Formula  System  Functional  Remark  Result
clean MgO(100)  surface Mg atom (bonded to 5 O, and to W of the adsorbate; level with the adsorbate-free surface's top heavy atom) beside intact adsorbed W(CO)6, coverage 0.71 per nm²  r2SCAN ΔSCF on r2SCAN+rVV10 geometries  its lab check passed, but had no case like this  Mg 2p3/2 binding energy shift relative to the substrate peak 0.63 eV; Mg 2p3/2 BE shift from the substrate line (initial-state part only) 0.61 eV; relaxation contribution to the Mg 2p3/2 chemical shift with respect to the substrate peak 0.02 eV
O at the Σ5 (001) twist grain boundary in bcc Mo  1.01 solute atoms per nm²  r²SCAN  this method missed its lab check  most negative segregation energy among the sites, from the most stable site in bulk Mo (negative = attractive) -2.71 eV
Mg-doped, O-deficient tetragonal ZrO₂ (P42/nmc) with Mg on 3.12% of cation sites and compensating vacancies on 1.56% of O sites  clamped to the polar phase's (111) plane at -1% biaxial strain, in its own lowest orientation, one quasi-random Zr31MgO63 cell  r2SCAN+rVV10  -  V per cation 33.33 Å3; mean in-plane stress (tensile positive) -1.1 GPa
amorphous InGaZnO4 (cooled at 270 K/ps)  H atom (neighbours Ga at 1.72 Å (which has 4 O), In at 1.93 Å (5 O); nearest O at 2.41 and 2.50 Å) at an O vacancy holding two H (charge +2; as one H on metal and a hydroxyl; the missing O was bonded to 2 In and 2 Ga; nearest metals Ga at 1.8 Å, In at 2.0 Å, Ga at 2.4 Å, In at 2.6 Å and In at 3.7 Å)  HSE06 on r2SCAN geometries  such values missed their lab check, which had only other elements; a learned potential made the glass  ²H quadrupolar coupling constant (C_Q) 0.079 MHz; quadrupolar asymmetry parameter η_Q 0.04